DFT results

Pb2SiO4 (space group Pnma), under 5 GPa
functional: DD-RSH-CAM
computed Eg: 4.84 eV

Hf5Al2N3 (hafnium aluminum nitride) (space group R-3m), uniaxially strained by -1% along [11-20]
functional: DFT (r2SCAN)
computed Eg: 0.00 eV

Co2B (cobalt boride) (space group I4/mcm), under 2.5 GPa
functional: DFT-PBEsol
magnetic moment: 0.59 μB/atom
observed: Co2B (I4/mcm) at ambient pressure: saturation moment per atom = 0.507 μB (printed per 3d atom)

Rh-Pd-In compound RhPdIn2 (space group P4/mmm), initial structure: P4/mmm, variant 1
functional: DFT (LDA)
V/N: 16.4 Å3/atom